Computed values

DFT (r2SCAN) gives MnZn5Zr6 (Immm, orthorhombic) a hyperbolic window width ΔE of 0.00 eV, a C*ab of 2, a lightness L* of 78.8, an a* of -1, a b* component in CIE L*a*b* color space of 2 and a lowest plasma energy ħω_p over all polarisations of 2.00 eV.